Computed values

monoclinic hafnium oxide in P2_1/c, (001) plane strained biaxially by +3%
functional: r2SCAN
remark: doubtful
hole conductivity effective mass (directional harmonic mean): 2.485 mₑ

Cu2In2S3Se in C2
functional: PBEsol
average volume per atom: 21.6 A^3/atom

Bi2CrIrO6 in P4mm
functional: PBEsol
crystallographic density D_x: 10.28 g/cm³
average nearest-neighbor distance ⟨d_NN⟩: 2.052 Å
unit-cell parameter a: 3.909 Å
length of lattice vector c: 8.017 Å
avg. NN distance at the Ir site (6 neighbors): 2.011 Å

Ag6MnNi2O6 in C2/c
functional: PBE+U
average volume per atom: 15.8 A^3/atom